Calculations on the Ga–vacancy complex (GaZn–VO) in indium gallium zinc oxide InGaZnO4 [P2/m] (with its cations ordered, on the O site with 3 In + 1 Zn neighbours at a mean 2.12 Å, net spin 1 μB at charge +2 and 0 μB at charge +1, in a metastable form at charge +1) with HSE06 (remark: one charge is never the lowest (negative U); the pair isn't bound at some charges) yield a total mass-weighted distortion ΔQ (+2/+1) of 7.65 amu^½ Å and a maximum atomic displacement between charge states +2 and +1 of 0.84 Å. With PBE0-D3(BJ), we obtain for gaseous Pt(CO)3(PF3) an interatomic distance between the central platinum atom and the carbon atom of the ligand of 1.949 Å, an interatomic distance between the central platinum atom and the phosphorus atom of the ligand of 2.232 Å, a q_IAO of the central Pt of 0.69 e and a Bader charge of the central Pt atom of 0.13 e. With TASK on r2SCAN geometries, we obtain for Ge (Fd-3m) with Al on 0.463% of the Ge sites (2.0×10²⁰ cm⁻³) (periodic array of neutral dopants, at the undoped r2SCAN lattice, no spin-orbit coupling, conduction band edge taken at L) (remark: not checked against measurements) a root-mean-square matrix element for hole scattering by dopants, multiplied by the cell volume, at wavevector transfer 0.37 Å⁻¹ and 0.16 eV from the band edge of 66 eV Å³. Calculations on Cd on Ga's site next to Si on Ga's site in wurtzite GaN [P63mc] (net spin 1 μB at charge +1 and 0 μB at charge 0) with HISS (remark: such values missed their lab check) yield a PL FWHM (0 K, electron capture, initial charge +1) of 0.43 eV. Calculations on substitutional W on the Al site (WAl) in YAG (Al5Y3O12) [Ia-3d] (on the 16a site with 6 O neighbours at a mean 1.92 Å) with DD-RSH-CAM yield a closest tungsten–oxygen distance, charge state -3 of 2.09 Å and a displacement of W from the lattice site in charge state -3 of 0.32 Å. With optB88-vdW on rev-vdW-DF2 geometries, we obtain for an ordered monolayer of the amine C10H6F17N (R-NH2 → RNH2*, R = 1H,1H,2H,2H-perfluorodecyl) on bare W(110) substrate (3.54 molecules per nm², 1 per cell) (remark: not checked against measurements; noisy by about 0.05 eV) a bare-surface work function Φ0 of 5.05 eV. Calculations on the surface reaction NH* + O* → OH* + N* on the Ru(10-15) surface with optB88-vdW//rev-vdW-DF2 (remark: the same calculation in rev-vdW-DF2 missed its lab check) yield an activation energy relative to the separately adsorbed reactants of 0.74 eV. Calculations on InCl2⁻ formation by electron attachment to gas-phase InHCl2 with loss of a neutral hydrogen atom with ωB97M-V//ωB97X-D3(BJ) (remark: not checked against measurements) yield a thermodynamic threshold energy at 0 K of -0.42 eV. Calculations on a Si atom (in SiH3; bonded to 3 H, and to O of the surface) of reacted trisilylamine (split into SiH3 (on O) and H6NSi2 (on Zr)) on bare monoclinic ZrO2(-111) (coverage 0.75 per nm²) with r2SCAN on r2SCAN+rVV10 geometries (remark: other products may be lower) yield a Si Bader charge (ground state) of 2.77 e, a Si Bader charge (core-hole state, incl. hole charge) of 2.13 e and a change in adsorbate Bader electron population from the ground state to the core-hole state (overestimates electron transfer) of 0.30. Calculations on vacancy-compensated Al-doped HfO2 (monoclinic, P21/c) with 12.5% Al on cation sites and 3.12% vacancies on O sites (clamped to the polar phase's (001) plane at 0% biaxial strain, in its own lowest orientation, one quasi-random Hf28Al4O62 cell) with r2SCAN (remark: not checked against measurements) yield a smallest of the three pseudocubic lattice parameters of 4.982 Å, an intermediate pseudocubic lattice parameter of 5.195 Å and a longest edge of the pseudocubic cell of 5.278 Å. With RPBE//rev-vdW-DF2, we obtain for surface-bound CHCCHCCF2 on aluminum-terminated θ-CuAl2(001) (remark: the same calculation in rev-vdW-DF2 missed its lab check on binding energies) a harmonic ΔG_ads at 200 °C, 10 Pa of -1.39 eV, a harmonic ΔG_ads at 300 °C, 10 Pa of -1.08 eV and a harmonic ΔG_ads at 400 °C, 10 Pa of -0.76 eV. Calculations on the sublimation of ZrF4 (framework structure, space group P42/m, 8 formula units per primitive cell) with rev-vdW-DF2 (remark: this method missed its lab check on differences between like compounds) yield a change in zero-point vibrational energy (ZPVE) upon sublimation of -6.1 kJ mol⁻¹. With PBEsol on HSE06 geometries, we obtain for H in an interstitial position (H(i)) in ferroelectric orthorhombic HfO2 (charge 0, spin 1/2, about C1 symmetry, nucleus: O with 4 Hf at 2.11 to 2.25 Å, 2.58 Å from the atom with the most spin) (remark: this charge is never the stable one; the electron may be partly the host's own) an isotropic ¹⁷O hyperfine constant A_iso of -8.03 MHz, an anisotropic ¹⁷O hyperfine coupling constant b (A∥ = a + 2b) of -3.36 MHz, a ¹⁷O nuclear quadrupole coupling e²Qq/h of -1.32 MHz and a net unpaired spin inside the atomic Voronoi polyhedron of 0.033 electrons. With r2SCAN-D4//PBE0-D3(BJ), we obtain for gaseous TiCl a broken-symmetry doublet–quartet energy difference, E(BS doublet) − E(quartet) of 54.4 kJ mol⁻¹. Calculations on the reaction Ru(tmm)(CO)3 → Ru(tmm)(CO)2* + CO (Ru(tmm)(CO)3 = tricarbonyl(trimethylenemethane)ruthenium) at a full inhibitor layer of acetylacetone (enol) (bound by Hacac + OH* → C5H7O2* + H2O; 2.8 per nm²), less one molecule per cell, on (0001) surface of wurtzite CoO bearing 5.7 bridging OH groups per square nanometre, representing cobalt native oxide (1.40 nm² cell) with r2SCAN+rVV10 (remark: not checked against measurements) yield a reaction energy before product desorption, relative to the separated reactants of 0.57 eV and an energy of the separated products relative to the separated reactants of 0.79 eV. Calculations on the (110) twin interface in NiSi (MnP type) with RPBE (remark: not checked against measurements) yield a grain boundary energy of 0.546 J/m^2.